Sr2MnReSi2 [P-4m2, No. 115] by DFT-LDA -> magnetic moment 0.4 μ_B/atom
Ga4BP4Sb, (11-20) film, about 8 Å thick (on the ordered crystal's own axes) by GGA-PBEsol -> valence band maximum below the vacuum level 4.8 eV